When monolayer GaSe-type InTe on a polar α-In2Se3-type Ga2Se3 monolayer (√3×√3 on 2×2 cells, rotated by 30°, the polar layer strained to fit, as the polar layer's dipole switches from away from GaSe-type InTe to toward it) is calculated with rev-vdW-DF2 (remark: not checked against measurements; sensitive to the choice of valence shells), the area-normalised change in total energy is 1.05 meV/Å^2.

When 1L-MoS2 on polar 1L-CuGaP2Se6 (2×2 overlayer on a 1×1 polar layer strained to match it, going from the state polarized away from MoS2 to the state polarized toward it) is calculated with rev-vdW-DF2 (remark: not checked against measurements; sensitive to the choice of valence shells), the area-normalised change in total energy is -1.66 meV/Å^2.

We ran rev-vdW-DF2 on 1L-ZrS2 on polar 1L-CuInP2Se6 ((√3×√3)R30° on (1×1) supercells, strain on the polar layer, polarization reversed from away from ZrS2 to toward ZrS2) (remark: not checked against measurements; rough, as the gap is nearly or fully closed; sensitive to the choice of valence shells) and found that its area-normalised change in total energy is -0.39 meV/Å^2.